Computed values

Nb₃Au₂ in I4/mmm
functional: r²SCAN
density of states within about 0.4 eV of the Fermi level: 0.624 states/eV per atom

Ta₄WC₂N₃ in Cm, neutral V_Ta (next to 4 C and 2 N), simulation box of 30 atoms
functional: HSE
density of states within about 0.4 eV of the Fermi level: 0.252 states/eV per atom

TaWS₂Se₂ in P3m1
functional: DFT-LDA
density of states within about 0.4 eV of the Fermi level: 0.366 states/eV per atom

γ′-trinickel aluminide, Fe_Al, x_Fe = 25%
functional: DFT-LDA
density of states within about 0.4 eV of the Fermi level: 0.970 states/eV per atom
spin polarisation near the Fermi level: -19.96 %
net spin moment of the cell: 6.519 μB
largest spin moment on one atom: 2.732 μB